Calculated properties

r2SCAN meta-GGA gives Sr₂Y₃N₃H₄ (I4/mmm) a ρ_calc of 4.75 g/cm3, an energy relative to competing phases of 93 meV per atom and a cohesive energy of 4.52 eV atom⁻¹.
r2SCAN meta-GGA predicts that half-Heusler HfCoSb (F-43m) has a ρ_calc of 10.89 g/cm3, an energy relative to competing phases of -258 meV per atom and a cohesive energy of 5.24 eV atom⁻¹.
r2SCAN+U gives CsCoMn₂O₆ (C2/m) a formation energy of -1.81 eV atom⁻¹.
Meep, on r2SCAN with the gap of HSE06 gives SrBi₄Ta₂O₁₁Te (Pmc2₁) (gap: HSE06, wavelength: 248, period: 100, width: 30, height: 240) a wire-grid polarizer transmittance at 248 nm of 24 %.
HSE06 hybrid DFT gives CaScGaO₄ (Pnma) a theoretical band gap of 5.43 eV.
r2SCAN meta-GGA gives CsHgAlTe3 (C2/c) an average volume per atom of 39.0 A^3/atom.
r2SCAN+rVV10 gives K₂Cu₃O₂Cl (R-3m) a theoretical band gap of 1.93 eV.
Boltzmann equation in r2SCAN gives IrBO₃ (P6₃22) an off-diagonal share of the lattice thermal conductivity at room temperature from r2SCAN Boltzmann transport of 0.21 %, a max/min LTC anisotropy at room temperature (DFT-r2SCAN + BTE) of 1.14, a κ_lat along the lowest-conductivity axis (T = 300 K, r²SCAN) of 47.9 W/m-K, a ⟨Γ/ω⟩ (phonon BTE, r2SCAN, 300 K) of 0.51 % and a κl,avg (300 K, phonon BTE, r2SCAN) of 50.05 W/m-K.